Calculated properties

r²SCAN+rVV10 gives Pt2Te (space group Cmcm) an imaginary part of the interband dielectric function at 0.5 eV of 68, an imaginary part of the interband dielectric function at 0.75 eV of 59, an imaginary part of the interband dielectric function at 1 eV of 49, an imaginary part of the interband dielectric function at 1.25 eV of 34, an imaginary part of the interband dielectric function at 1.5 eV of 26 and an imaginary part of the interband dielectric function at 2 eV of 19.